At the DFT-PBEsol level, diffusion of the pair of substitutional Sn and a vacancy on Si sites along the (211) twin boundary in C11b WSi2 (remark: not checked against measurements) shows a ΔEm ([1-20]) of 2.42 eV, a ΔEm ([21-5]) of 2.42 eV and a lowest-direction migration energy relative to bulk of 1.47 eV. According to r2SCAN+rVV10, the ligand transfer Cl* + Hdmae → dmae* + HCl (dmae = 2-dimethylaminoethoxide), which hands dmae to a top Hf atom (originally bonded to 4 O and 3 Cl) on chlorinated m-HfO2(-111) with 9.2 Cl/nm² (A = 1.31 nm² per surface cell) (remark: a far lower form of the product probably exists; includes the strain of a crowded layer) has a d(O–Hf) of the new bond in the product of 2.21 Å. At the r2SCAN on HSE06 geometries level, a S–Fe defect pair (S_{O}–Fe_{Ga}) in β-gallium sesquioxide (C2/m) (charge 0, spin 5/2, on the O site with 3 Ga at a mean 1.91 Å and the Ga site with 6 O at a mean 2.00 Å, about C1 symmetry, nucleus: O with 3 Ga at 1.86 to 2.10 Å and 1 Fe at 2.15 Å, 2.15 Å from the atom with the most spin) shows a ¹⁷O CQ of -2.18 MHz and an atomic spin population (Voronoi partitioning) of 0.080 electrons. At the LAK on r2SCAN geometries level, an O atom (bonded to 2 In, 1 Ga and 1 Zn; 3.28 Å from the defect) at interstitial H (charge -1; as H on metal; nearest metals In at 1.7 Å, Ga at 2.6 Å, In at 2.7 Å, Ga at 2.8 Å and Zn at 2.8 Å) in amorphous In-Ga-Zn oxide (In:Ga:Zn = 1:4:1) (remark: such values missed their lab check; a learned potential made the glass; usually not the lowest form at this charge) shows a nuclear quadrupole coupling constant C_Q of ¹⁷O of 2.06 MHz. At the DD-PBE0 on HSE06 geometries level, an yttrium–oxygen divacancy (Va_{Y}–Va_{O}) in C-type yttrium sesquioxide (charge -2, spin 1/2, on the Y site with 6 O at a mean 2.28 Å, about C1 symmetry, nucleus: O with 4 Y at 2.28 to 2.30 Å, 4.58 Å from the atom with the most spin) shows an isotropic ¹⁷O hyperfine constant A_iso of -11.3 MHz, an anisotropic part b of the ¹⁷O hyperfine interaction (A∥ = a_iso + 2b) of -1.88 MHz, a ¹⁷O CQ of -1.05 MHz and an atomic spin population (Voronoi partitioning) of 0.040 electrons. According to ωB97M-V/SMD//B3LYP-D4, water-induced Ge–Si bond scission in aqueous Ge(SiH3)(OH)2-SiH3 (a molecular model of SiGe) (with 1 more explicit water, in pure H2O, direct path bypassing any adduct) (remark: this method missed its lab check; the change with temperature is unreliable; ωB97M-V's barriers for Ge and SiGe are far above those from measured etch rates) has a ΔG‡ at 80 °C (maximum rise in G from the reactants or any prior minimum) of 173.6 kJ/mol, a log10 k (Eyring, per bond, k in s⁻¹, 80 °C, pure water) of -12.8, a ΔG‡ at 160 °C (maximum rise in G from the reactants or any prior minimum) of 184.4 kJ/mol and a log10 k (Eyring, per bond, k in s⁻¹, 160 °C, pure water) of -9.3. At the rev-vdW-DF2 on r2SCAN+rVV10 geometries level, the reaction Si-O + CH3OH → Si-OCH3 + H-O of one molecule with one Si-O bond in amorphous HfSiO4 (at one 1.66 Å bond picked as typical, with the attacked Si bonded to 4 O, and the leaving O to 1 Si and 2 Hf at angles of 100° and 101° to the bond) (remark: barely checked against measurements; a learned potential made the glass; other bonds change too; probably about 0.2 eV too low, to judge by coupled cluster on molecules; the search is unsure in glasses with a metal; the highest of 2 saddles; includes the molecule's move from another atom, where it may react more easily; a higher saddle may lie on the way) shows an Ea (from the molecule's lowest state next to the bond) of 2.01 eV. At the harmonic transition-state theory on rev-vdW-DF2 level, loss of CH3 from adsorbed Al(CH3)2Cl, giving Al(CH3)Cl* and CH3*, on Al-terminated Al3Ta(110) already carrying 8.6 CH3O per nm² (lateral cell area: 1.4 nm²) (remark: this method missed its lab check on clean surfaces' barriers; an adsorbed state may be short-lived; the layer has a lower arrangement that the search missed; the surface itself rearranges; the layer rearranges into a higher form than its reference, and a lower one may exist; may be too fast, as any rise to the separated fragments isn't counted) shows a log10 of the forward rate constant in s⁻¹ at 200 °C of -8.0, a log10 of the forward rate constant in s⁻¹ at 300 °C of -4.8 and a log10 of the forward rate constant in s⁻¹ at 400 °C of -2.6.